First-principles data

Calculations on Mn2GaO4 (Cm) with r²SCAN yield a heat of formation of -2.0 eV atom⁻¹.
Calculations on rhombohedral Rb₃In₂CrO₆ (R3̄m, No. 166) with r²SCAN yield a heat of formation of -1.8 eV atom⁻¹.
Calculations on rhombohedral Mn₃NiBi₃ (R3m, No. 160) with r²SCAN yield a heat of formation of -0.1 eV atom⁻¹.
Calculations on orthorhombic TiCoH₅ (Imm2, No. 44) with r²SCAN yield a heat of formation of -0.1 eV atom⁻¹.
Calculations on monoclinic TlCrF₃ (P2₁/c, No. 14) with r2SCAN+U yield a heat of formation of -2.4 eV atom⁻¹.
With r2SCAN+D4, we obtain for orthorhombic BiSb (Imm2, No. 44) a heat of formation of 0.0 eV atom⁻¹.
Calculations on Li2EuO2 (P-3m1) with r²SCAN yield a heat of formation of -2.3 eV atom⁻¹.
With r2SCAN+rVV10, we obtain for monoclinic Pb₂(SeO₄)F₂ (C2/c, No. 15) a heat of formation of -1.6 eV atom⁻¹.
With r2SCAN+rVV10, we obtain for Cs2SnI3Br3 (Pmn21) a heat of formation of -1.3 eV atom⁻¹.
With r2SCAN+U, we obtain for Cs4Fe3I5O24 (P2) a heat of formation of -1.0 eV atom⁻¹.
With PBE+U, we obtain for triclinic Na₃Ni₄O₈ (P1, No. 1) a heat of formation of -1.1 eV atom⁻¹.
Calculations on orthorhombic Ni₂FeOF₅ (Pmn2₁, No. 31) with r2SCAN+U yield a heat of formation of -2.2 eV atom⁻¹.
With r2SCAN+U, we obtain for triclinic ZnFeTi₂O₆ (P1, No. 1) a heat of formation of -2.6 eV atom⁻¹.
With GGA-PBEsol, we obtain for O'3-NaMnO₂ a heat of formation of -1.7 eV atom⁻¹.
Calculations on orthorhombic CaIn₂S₄ (Imma, No. 74) with r2SCAN+rVV10 yield a heat of formation of -1.2 eV atom⁻¹.
Calculations on tetragonal Ca₃MnSbF₅ (P4/nmm, No. 129) with r2SCAN+U yield a heat of formation of -3.3 eV atom⁻¹.
Calculations on cubic Cs₃KTe (Pm3̄m, No. 221) with GGA-PBE yield a heat of formation of -0.5 eV atom⁻¹.
Calculations on Li2PdGa (F-43m) with r²SCAN yield a heat of formation of -0.5 eV atom⁻¹.
Calculations on monoclinic BaMo₂O₄ (P2/c, No. 13) with r2SCAN+U yield a heat of formation of -2.3 eV atom⁻¹.
With r²SCAN, we obtain for Nb2WBC (Cmcm) a heat of formation of -0.5 eV atom⁻¹.
Calculations on orthorhombic Hg₂FeWO₆ (Imm2, No. 44) with r2SCAN+U yield a heat of formation of -1.4 eV atom⁻¹.
Calculations on tetragonal K₄TiMn₂As₄ (I4̄2m, No. 121) with r2SCAN+rVV10 yield a heat of formation of -0.7 eV atom⁻¹.
With r²SCAN, we obtain for orthorhombic AgMn₂GaS₄ (Pmn2₁, No. 31) a heat of formation of -0.9 eV atom⁻¹.
Calculations on monoclinic MnSbS₂Br (C2/m, No. 12) with GGA-PBE yield a heat of formation of -0.5 eV atom⁻¹.